First-principles data

LDA run on AuCu3Sn4 in C2/m, Li substituting for Au, 1 in 4 (remark: doubtful: it includes the strain energy of another functional's geometry) finished: substitution energy E_sub = 0.05 eV
PBEsol run on rock-salt LaSb, neutral Sb monovacancy (V_Sb), supercell size: 32 atoms finished: DOS near E_F (about ±0.4 eV) = 0.330 states/eV per atom